Computed values

- [Ga(NH3)5(H2O)]³⁺ + NH3 ⇌ [Ga(NH3)6]³⁺ + H2O in water: r²SCAN-D4/SMD//B3LYP-D4 with no outer waters (remark: the same calculation in ωB97M-V/SMD missed its lab check; the method's mean absolute error on like measurements is 8.8 log units) log10 of the stability constant at 25 °C 4.4
- CH3CHCH(a) → CH3CCH(a) + H(a) on the Si-terminated (10-12) face of NbSi2: rev-vdW-DF2 carbon-hydrogen distance in the activated complex (bond being broken) 1.57 angstrom, abs(ν_imag) at the TS, rigid slab 787 1/cm, transition-state net Bader charge of the adsorbate -1.71 e, ZPVE correction to the forward barrier height -0.15 eV